r²SCAN gives Al$_{4}$Rh$_{3}$Ru [Pmmm] an electron-phonon coupling constant λ of 0.064 and an average distance an electron travels between collisions at 300 K of 66.30 nm.
r²SCAN gives Pt$_{7}$Sc [Fm$\bar{3}$m] an electron-phonon coupling constant λ of 0.382 and an average distance an electron travels between collisions at 300 K of 6.176 nm.
GGA-PBEsol gives NiTaSi [F$\bar{4}$3m] (at p = 20 GPa) (remark: doubtful: two programs disagree under PBEsol) an electron-phonon coupling constant λ of 1.108.
r²SCAN predicts that Al$_{2}$NiAu$_{2}$Zr$_{3}$Mg [Amm2] has an electron-phonon coupling constant λ of 0.483 and an average distance an electron travels between collisions at 300 K of 3.104 nm.
r²SCAN gives Mo$_{2}$TaSi$_{6}$ [C222] an electron-phonon coupling constant λ of 0.301 and an average distance an electron travels between collisions at 300 K of 6.453 nm.
GGA-PBEsol predicts that ZrHfO [P3m1] (sheared by +3.6% between the [0001] and [1$\bar{1}$00] axes) has an electron-phonon coupling constant λ of 0.353 and an average distance an electron travels between collisions at 300 K of 7.209 nm.
r²SCAN gives IrRuZrSc [F$\bar{4}$3m] an electron-phonon coupling constant λ of 0.154 and an average distance an electron travels between collisions at 300 K of 28.74 nm.
r²SCAN predicts that Cu ((110)-plane biaxial strain: +1%) has an electron-phonon coupling constant λ of 0.130 and an average distance an electron travels between collisions at 300 K of 39.41 nm. In experiments on unstrained Cu (Fm-3m), the electron–phonon coupling constant is 0.13 (average over Fermi surface).
r²SCAN predicts that CuNb [Cmcm] has an electron-phonon coupling constant λ of 0.767 and an average distance an electron travels between collisions at 300 K of 3.361 nm.
GGA-PBEsol gives Ti$_{3}$Y [Cmcm] (in the unit cell of ScTi$_{3}$) an electron-phonon coupling constant λ of 0.455 and an average distance an electron travels between collisions at 300 K of 3.196 nm.
GGA-PBEsol predicts that SnTi$_{3}$ [Cmcm] has an electron-phonon coupling constant λ of 0.442 and an average distance an electron travels between collisions at 300 K of 2.415 nm.
r²SCAN predicts that Mo$_{2}$HfSi$_{6}$ [C222] (remark: doubtful) has an electron-phonon coupling constant λ of 0.197 and an average distance an electron travels between collisions at 300 K of 10.12 nm.